First-principles data

Compound & Case & Method & Remark & Segregation energy to the first atomic layer from the fifth (negative values favor segregation) [eV] & Third-atomic-layer segregation energy referenced to the fifth atomic layer (negative if exothermic) [eV] \\
\hline
bare GaAs(111)A(2×2) slab & neutral B atom on Ga's site, 1.66 nm² cell & rev-vdW-DF2//r2SCAN+rVV10 & r2SCAN+rVV10 missed its lab check & 0.05 & -0.14 \\